formula	system	functional	remark	Bader charge on the reacting Cu atom in the transition state [e]	Bader charge on the reacting Hf atom in the transition state [e]	Bader charge on the reacting Cl atom in the transition state [e]
clean copper (111) surface	reaction HfCp2Cl2 → Hf(C5H5)2Cl* + Cl* (HfCp2Cl2 = dichlorobis(cyclopentadienyl)hafnium) at a full inhibitor layer of acetic acid (bound by AcOH → C2H3O2* + ½ H2; 6.7 per nm²), less one molecule per cell,, in-plane cell area 1.48 nm²	r²SCAN+rVV10	the inhibitors move aside, over an unknown barrier	0.18	2.05	-0.62